First-principles data

- NiCu3 in Cmmm, orthorhombic: r²SCAN temperature derivative of thermal pressure in the a direction at room temperature 7.0 MPa/K, b-axis thermal pressure coefficient at room temperature 7.1 MPa/K, c-axis thermal pressure coefficient at room temperature 7.0 MPa/K